First-principles data

BaAlSnH [P3m1, #156] by mTASK => effective mass of electrons 0.30 m₀
SrP$_2$O$_6$ [P$\bar{3}$1m, #162] by HSE (remark: doubtful) => hole eff. mass (directional harmonic avg.) 6.135 m₀
InGa$_2$AlSb$_4$ [P$\bar{4}$2m, #111], (001) biaxial strain, ε = +2% by evGW@r²SCAN => calculated minimum vertical band gap 0.610 eV
tetragonal scheelite BiVO$_4$ [I4$_1$/a, #88], (001) biaxial strain, ε = -2% by GGA-PBEsol (remark: without LO-TO splitting) => top zone-centre optical mode 824 cm⁻¹ [experimental value: unstrained BiVO4 (C2/c): highest zone-centre phonon = 820 cm⁻¹ (powder, symmetric V-O stretching, Raman-active modes only, Raman spectroscopy)]